Q: What does r²SCAN+U give for Ca₃Mg₂FeC₆O₁₈ (No. 2)?
A: The mean Ca Bader volume is 11.9 Å³, the mean Mg Bader volume is 4.7 Å³, the mean Fe Bader volume is 9.6 Å³, the mean C Bader volume is 3.0 Å³ and the mean O Bader volume is 13.9 Å³.